Simulation summary

We ran r2SCAN on Ni3AsS (Pmc21) and found that its ħω_p is 3.12 eV, its rms Fermi velocity ⟨v_F²⟩^(1/2) is 2.63 ×10⁵ m/s, its ρ·λ is 15.2 ×10⁻¹⁶ Ω m², its minimum plasma frequency is 2.35 eV, its maximum plasma frequency is 4.10 eV and its ρ × λ (best axis) is 9.59 ×10⁻¹⁶ Ω m².